Calculated properties

HSE06 gives a (001)-oriented Ba3Ag4Sn2 surface (#12) (thickness t = 9.3 Å) a work function Φ of 3.52 eV.
PBEsol gives the (311) surface of L12 Pt3Sn (Pm-3m) (7.2 Å film) a work function Φ of 5.03 eV.
r2SCAN gives the (11-20) surface of Eu2PBr (R-3m) (6.3 Å film) a work function Φ of 2.65 eV.
HISS gives the (101) surface of V5Cr4Ni (P4/mmm) (5.7 Å film) a work function Φ of 3.60 eV.
HSE06 predicts that a (001) film of chromium tetraphosphide (≈11 Å thick, P → Sb substitution at the outermost P sites) has a work function Φ of 4.52 eV.
PBEsol predicts that a (001) film of MoNi2 (≈11 Å thick, Ni → Co substitution at the outermost Ni sites) has a work function Φ of 4.33 eV.
PBEsol gives a (110)-oriented Ti3TaNb surface (#12) (thickness t = 12.8 Å) a work function Φ of 3.68 eV.
r²SCAN+D3(BJ) predicts that a (10-10)-oriented La6ZnBi2 surface (#189) (thickness t = 22.4 Å) has a work function Φ of 2.81 eV.
HSE06 gives a (100)-oriented HfNb2Si2 surface (#127) (thickness t = 10.2 Å) a work function Φ of 4.06 eV.
r²SCAN+D3(BJ) predicts that a (100)-oriented ordered Cd0.8Hg0.2O surface (#12) (thickness t = 9.6 Å) has a work function Φ of 4.98 eV.
HSE06 predicts that the (311) surface of VRh3 (Pm-3m) (5.7 Å film) has a work function Φ of 4.34 eV.
PBEsol predicts that P_Se (site 4 of 4) in a sheet of Zr3TaSe8 (12.5% P doping) has a work function Φ of 5.45 eV.